Formula, Symmetry, System, Theory, Remark, Result
rock-salt PbS, -, point defect Mo_i, r2SCAN+rVV10, -, Bader charge of the Mo atom in charge state +4 1.32 e; Bader charge of the Mo atom in charge state +3 1.19 e; Bader charge of the Mo atom in charge state +2 1.06 e; Bader charge of the Mo atom in charge state +1 0.95 e
GaAl3P4, P-43m, "point defect Mo_Ga, atomically ordered alloy", r²SCAN, this charge state isn't settled, Bader charge of the Mo atom in charge state 0 1.01 e
GaAlSb2, P-4m2, "point defect Mo_Al, atomically ordered alloy", r2SCAN+rVV10, this charge state isn't settled, Bader charge of the Mo atom in charge state 0 0.56 e